We ran r2SCAN on a Ga atom (bonded to 4 O; 2.28 Å from the defect) at interstitial H (charge -1; as H on metal; nearest metals Ga at 1.6 Å, Ga at 2.3 Å, In at 2.5 Å, Ga at 3.0 Å and Ga at 3.2 Å) in a-InGaZnO4 obtained at a quenching rate of 270 K ps⁻¹ (remark: not checked against measurements; a learned potential made the glass; usually not the lowest form at this charge; without the cell's charged background, about 0.2 eV higher per unit of positive charge; with the core hole its sign may differ) and found that its initial-state Ga 1s core-level shift (CLS) from the mean Ga binding energy in the defect-free film is 0.41 eV and its initial-state gallium 1s core-electron binding energy minus that of the same atom without the defect is 0.10 eV. We ran r2SCAN on a Ga atom (bonded to 5 O; 3.91 Å from the defect) at an O vacancy holding one H (charge +1; as H on metal; the missing O was bonded to 3 Ga; nearest metals Ga at 1.8 Å, Ga at 2.0 Å, Ga at 2.3 Å, Zn at 3.2 Å and Ga at 3.3 Å) in amorphous Ga-Zn-O with Ga:Zn = 2:1 (remark: not checked against measurements; a learned potential made the glass; without the cell's charged background, about 0.2 eV higher per unit of positive charge; with the core hole its sign may differ) and found that its initial-state Ga 1s core-level shift (CLS) from the mean Ga binding energy in the defect-free film is 0.27 eV and its initial-state gallium 1s core-electron binding energy minus that of the same atom without the defect is 0.33 eV. When a Ga atom (bonded to 4 O; 3.79 Å from the defect) at interstitial H (charge -1; as H on metal; nearest metals Zn at 1.7 Å, Zn at 1.7 Å, In at 3.0 Å, In at 3.2 Å and Ga at 3.3 Å) in amorphous oxide with a metal composition of In:Ga:Zn = 3:1:2 is calculated with r2SCAN (remark: not checked against measurements; a learned potential made the glass; the structure isn't a minimum in HSE06; usually not the lowest form at this charge; includes a lasting rearrangement of the glass; without the cell's charged background, about 0.2 eV higher per unit of positive charge; with the core hole its sign may differ), the initial-state Ga 1s core-level shift (CLS) from the mean Ga binding energy in the defect-free film is 0.16 eV and the initial-state gallium 1s core-electron binding energy minus that of the same atom without the defect is 0.04 eV. When a Ga atom (bonded to 5 O; 3.73 Å from the defect) at an O vacancy holding one H (charge +1; as H on metal; the missing O was bonded to 3 In; nearest metals In at 2.1 Å, In at 2.2 Å, In at 2.4 Å, In at 3.1 Å and In at 3.2 Å) in amorphous oxide with a metal composition of In:Ga:Zn = 4:2:3 is calculated with r2SCAN (remark: not checked against measurements; a learned potential made the glass; without the cell's charged background, about 0.2 eV higher per unit of positive charge; with the core hole its sign may differ), the initial-state Ga 1s core-level shift (CLS) from the mean Ga binding energy in the defect-free film is 0.04 eV and the initial-state gallium 1s core-electron binding energy minus that of the same atom without the defect is 0.10 eV. When a Ga atom (bonded to 4 O and 1 H; to 5 O without the defect; 1.79 Å from the defect) at interstitial H (charge -1; as H on metal; nearest metals Zn at 1.6 Å, Ga at 1.8 Å, In at 3.1 Å, Ga at 3.2 Å and Ga at 3.2 Å) in amorphous oxide with a metal composition of In:Ga:Zn = 1:2:1 is calculated with r2SCAN (remark: not checked against measurements; a learned potential made the glass; usually not the lowest form at this charge; without the cell's charged background, about 0.2 eV higher per unit of positive charge; with the core hole its sign may differ), the initial-state Ga 1s core-level shift (CLS) from the mean Ga binding energy in the defect-free film is -0.60 eV and the initial-state gallium 1s core-electron binding energy minus that of the same atom without the defect is -0.31 eV. We ran r2SCAN on a Ga atom (bonded to 4 O; 2.75 Å from the defect) at interstitial H (charge -1; as a hydroxyl; nearest metals Ga at 2.4 Å, Ga at 2.5 Å, Ga at 2.5 Å, Ga at 2.7 Å and In at 3.3 Å) in amorphous In-Ga-Zn oxide (In:Ga:Zn = 1:3:2) (remark: not checked against measurements; a learned potential made the glass; it may ionize in a larger cell; metals trap two of the electrons, and in HSE06 such forms are almost never as stable as charge +1; without the cell's charged background, about 0.2 eV higher per unit of positive charge; with the core hole its sign may differ) and found that its initial-state Ga 1s core-level shift (CLS) from the mean Ga binding energy in the defect-free film is -0.03 eV and its initial-state gallium 1s core-electron binding energy minus that of the same atom without the defect is -0.04 eV. We ran r2SCAN on a Ga atom (neighbours O at 1.84, 1.86, 1.89 and 1.90 Å; nearest metal Ga at 3.18 Å) in amorphous Ga2O3 (quenched structure 3, no defects) (remark: not checked against measurements; a learned potential made the glass) and found that its initial-state Ga 1s core-level shift (CLS) from the mean Ga binding energy in the defect-free film is 0.04 eV. We ran r2SCAN on a Ga atom (neighbours O at 1.85, 1.89 and 1.94 Å; H at 1.54 Å; nearest metal Ga at 2.99 Å; 1.54 Å from the defect) at an O vacancy holding one H (charge +1; as H on metal; the missing O was bonded to 1 In and 2 Ga; nearest metals Ga at 2.1 Å, Ga at 2.4 Å, In at 2.7 Å, Zn at 3.2 Å and Zn at 3.2 Å) in amorphous oxide with a metal composition of In:Ga:Zn = 2:1:2 (remark: not checked against measurements; a learned potential made the glass; without the cell's charged background, about 0.2 eV higher per unit of positive charge; with the core hole its sign may differ) and found that its initial-state Ga 1s core-level shift (CLS) from the mean Ga binding energy in the defect-free film is 0.32 eV and its initial-state gallium 1s core-electron binding energy minus that of the same atom without the defect is 0.43 eV. We ran r2SCAN on a Ga atom (neighbours O at 1.82, 1.87, 1.88 and 1.88 Å; nearest metal Ga at 2.87 Å; 3.72 Å from the defect) at interstitial H (charge +1; as a hydroxyl; nearest metals In at 2.5 Å, In at 2.7 Å, Ga at 3.0 Å, In at 3.2 Å and In at 3.3 Å) in amorphous In-Ga-Zn oxide (In:Ga:Zn = 1:4:1) (remark: not checked against measurements; a learned potential made the glass; without the cell's charged background, about 0.2 eV higher per unit of positive charge; with the core hole its sign may differ) and found that its initial-state Ga 1s core-level shift (CLS) from the mean Ga binding energy in the defect-free film is 0.32 eV and its initial-state gallium 1s core-electron binding energy minus that of the same atom without the defect is 0.56 eV. We ran r2SCAN on a Ga atom (with a share of the trapped electrons; neighbours O at 1.85, 1.87 and 1.90 Å; nearest metal In at 2.80 Å; 1.52 Å from the defect) at an O vacancy holding one H (charge -1; as H on metal; the missing O was bonded to 2 In and 1 Ga; nearest metals Ga at 1.5 Å, In at 1.7 Å, In at 2.3 Å, Ga at 3.8 Å and In at 3.9 Å) in amorphous oxide with a metal composition of In:Ga:Zn = 2:1:1 (remark: not checked against measurements; a learned potential made the glass; metals trap two of the electrons, and in HSE06 such forms are almost never as stable as charge +1; without the cell's charged background, about 0.2 eV higher per unit of positive charge; with the core hole its sign may differ) and found that its initial-state Ga 1s core-level shift (CLS) from the mean Ga binding energy in the defect-free film is 0.16 eV and its initial-state gallium 1s core-electron binding energy minus that of the same atom without the defect is 0.32 eV. We ran r2SCAN on a Ga atom (bonded to 4 O; 2.77 Å from the defect) at interstitial H (charge -1; as a hydroxyl; nearest metals In at 2.6 Å, In at 2.7 Å, Ga at 2.8 Å, In at 2.8 Å and In at 3.0 Å) in amorphous In-Ga oxide (In:Ga = 1:1) (remark: not checked against measurements; a learned potential made the glass; the structure isn't a minimum in HSE06; metals trap two of the electrons, and in HSE06 such forms are almost never as stable as charge +1; includes a lasting rearrangement of the glass; without the cell's charged background, about 0.2 eV higher per unit of positive charge; with the core hole its sign may differ) and found that its initial-state Ga 1s core-level shift (CLS) from the mean Ga binding energy in the defect-free film is -0.07 eV and its initial-state gallium 1s core-electron binding energy minus that of the same atom without the defect is 0.07 eV.